Computed values

We ran optB88-vdW on the ScTi2PtN (100) surface (I4/mcm) (t_film = 5.7 Å) and found that its electron work function is 3.04 eV.

When the SrCa2Au3 (101) surface (P4/mmm) (t_film = 3.4 Å) is calculated with HSE06, the electron work function is 3.05 eV.